| formula | case | theory | remark | energy relative to the wurtzite phase [meV per formula unit] |
|---|---|---|---|---|
| B1-phase Al₀.₆₇Sc₀.₃₃N with Hf occupying 18.8% of the cation sites and 6.25% of the cation sites vacant for charge compensation | no applied stress, one SQS realization with cell contents Al₂₀Sc₁₆Hf₉N₄₈ | r²SCAN | the same calculation in r2SCAN+rVV10 missed its lab check | -20.4 |
| vacancy-compensated Si-doped zinc-blende Al₀.₇₅Sc₀.₂₅N (Si on 12.5% and vacancies on 4.17% of cation sites) | no applied stress, one SQS realization with cell contents Al₂₈Sc₁₂Si₆N₄₈ | LDA | not checked against measurements | 85.1 |
| nonpolar layered hexagonal AlN in which the layers are held flat and scandium substitutes for 16.7% of all cations while occupying only alternate basal layers | supercell of Al₄₀Sc₈N₄₈, σ_ij = 0 for all components | LDA | not checked against measurements | 107.4 |
| rock salt GaN with Hf on 6.25% of the cation sites and compensating vacancies on 2.08% of the cation sites | stress-free, one quasi-random Ga44Hf3N48 cell | LDA | the same calculation in r2SCAN+rVV10 missed its lab check | 700.6 |
| zinc blende AlN with Ca on 25% of the cation sites and Si on 25% of the cation sites | stress-free, one quasi-random Al24Ca12Si12N48 cell | PBEsol | not checked against measurements | 108.2 |
| rock salt AlN with In on 16.7% of the cation sites | stress-free, one quasi-random Al40In8N48 cell | r²SCAN | the same calculation in r2SCAN+rVV10 missed its lab check | 513.6 |
| zb-GaN:Y with Y on 16.7% of cation sites | no applied stress, one SQS realization with cell contents Ga₄₀Y₈N₄₈ | r²SCAN | not checked against measurements | 48.0 |
| planar-constrained hexagonal h-GaN with 25% of the cations replaced by Er | no applied stress, one SQS realization with cell contents Ga₃₆Er₁₂N₄₈ | r2SCAN+rVV10 | not checked against measurements | 309.4 |
| planar-constrained hexagonal h-Zn₀.₆₇Mg₀.₃₃O with 8.33% of the cations replaced by Sr | no applied stress, one SQS realization with cell contents Zn₂₈Mg₁₆Sr₄O₄₈ | PBEsol | not checked against measurements | 69.8 |
| layered hexagonal (held flat) Al0.75Sc0.25N with Y on 8.33% of the cation sites | stress-free, one quasi-random Al32Sc12Y4N48 cell | LDA | not checked against measurements | 79.0 |
| zinc blende GaN co-doped with 33.3% Zn and 16.7% Nb on the cation sites | no applied stress, one SQS realization with cell contents Ga₂₄Zn₁₆Nb₈N₄₈ | r²SCAN | not checked against measurements | 31.3 |
| layered hexagonal (held flat) Al0.75Sc0.25N with B on 2.08% of the cation sites | stress-free, one quasi-random Al35Sc12BN48 cell | PBEsol | not checked against measurements | 83.9 |
| layered hexagonal phase of AlN containing calcium at 4.17% and silicon at 4.17% of the cation sites, constrained to stay flat | no applied stress, one SQS realization with cell contents Al₄₄Ca₂Si₂N₄₈ | LDA | not checked against measurements | 199.7 |
| layered hexagonal phase of AlN containing calcium at 12.5% and zirconium at 12.5% of the cation sites, constrained to stay flat | no applied stress, one SQS realization with cell contents Al₃₆Ca₆Zr₆N₄₈ | r2SCAN+rVV10 | not checked against measurements | 168.5 |
| zinc blende GaN with Sc on 41.7% of the cation sites | stress-free, one quasi-random Ga28Sc20N48 cell | HSE06 on r2SCAN+rVV10 geometries | not checked against measurements | 99.1 |
| layered hexagonal Al₀.₆₇Sc₀.₃₃N (layers constrained to be planar) co-doped with 2.08% Ca on the cation sublattice and 2.08% O on the anion sublattice | no applied stress, one SQS realization with cell contents Al₃₁Sc₁₆CaN₄₇O | LDA | not checked against measurements | 35.7 |
| layered hexagonal (held flat) ZnO with Mg on 25% of the cation sites, with the dopants filling whole columns along c | stress-free, Zn36Mg12O48 cell | r²SCAN | not checked against measurements | 72.9 |
| AlN in the NaCl (B1) structure containing 6.25% boron on the metal sites | no applied stress, one SQS realization with cell contents Al₄₅B₃N₄₈ | PBEsol | the same calculation in r2SCAN+rVV10 missed its lab check | 275.6 |
| layered hexagonal (held flat) GaN with Mg on 12.5% of the cation sites and Ti on 12.5% of the cation sites | stress-free, one quasi-random Ga36Mg6Ti6N48 cell | PBEsol | not checked against measurements | 274.0 |
| layered hexagonal phase of AlN containing calcium at 16.7% and zirconium at 16.7% of the cation sites, constrained to stay flat | no applied stress, one SQS realization with cell contents Al₃₂Ca₈Zr₈N₄₈ | PBEsol | not checked against measurements | 120.6 |
| rock salt GaN with Zn on 8.33% of the cation sites and O on 8.33% of the anion sites | stress-free, one quasi-random Ga44Zn4N44O4 cell | PBEsol | the same calculation in r2SCAN+rVV10 missed its lab check | 781.2 |
| planar-constrained hexagonal h-ZnO with 50% of the cations replaced by Mg | no applied stress, one SQS realization with cell contents Zn₂₄Mg₂₄O₄₈ | r²SCAN | not checked against measurements | 17.5 |
| layered hexagonal phase of GaN containing zinc at 4.17% and hafnium at 4.17% of the cation sites, constrained to stay flat | no applied stress, one SQS realization with cell contents Ga₄₄Zn₂Hf₂N₄₈ | LDA | not checked against measurements | 424.5 |
| layered hexagonal (held flat) GaN with Zn on 8.33% of the cation sites and Nb on 4.17% of the cation sites | stress-free, one quasi-random Ga42Zn4Nb2N48 cell | LDA | not checked against measurements | 407.1 |
| planar-constrained hexagonal h-Al₀.₆₇Sc₀.₃₃N with 16.7% of the cations replaced by Lu | no applied stress, one SQS realization with cell contents Al₂₄Sc₁₆Lu₈N₄₈ | LDA | not checked against measurements | 30.4 |
| layered hexagonal phase of AlN containing zinc at 4.17% and titanium at 4.17% of the cation sites, constrained to stay flat | no applied stress, one SQS realization with cell contents Al₄₄Zn₂Ti₂N₄₈ | r2SCAN+rVV10 | not checked against measurements | 199.6 |
| nonpolar layered hexagonal AlN in which the layers are held flat and indium substitutes for 8.33% of all cations while occupying only alternate basal layers | supercell of Al₄₄In₄N₄₈, σ_ij = 0 for all components | r²SCAN | not checked against measurements | 291.0 |
| layered hexagonal phase of AlN containing magnesium at 16.7% and tantalum at 8.33% of the cation sites, constrained to stay flat | no applied stress, one SQS realization with cell contents Al₃₆Mg₈Ta₄N₄₈ | PBEsol | not checked against measurements | 92.7 |
| GaN in the NaCl (B1) structure containing 16.7% dysprosium on the metal sites | no applied stress, one SQS realization with cell contents Ga₄₀Dy₈N₄₈ | LDA | the same calculation in r2SCAN+rVV10 missed its lab check | 605.0 |
| zb-GaN:Y with Y on 25% of cation sites | no applied stress, one SQS realization with cell contents Ga₃₆Y₁₂N₄₈ | r²SCAN | not checked against measurements | 77.6 |
| GaN in the NaCl (B1) structure containing 50% scandium on the metal sites | no applied stress, one SQS realization with cell contents Ga₂₄Sc₂₄N₄₈ | r²SCAN | the same calculation in r2SCAN+rVV10 missed its lab check | 124.8 |
| B1-phase Al₀.₇₅Sc₀.₂₅N with Zr occupying 18.8% of the cation sites and 6.25% of the cation sites vacant for charge compensation | no applied stress, one SQS realization with cell contents Al₂₄Sc₁₂Zr₉N₄₈ | LDA | the same calculation in r2SCAN+rVV10 missed its lab check | -59.9 |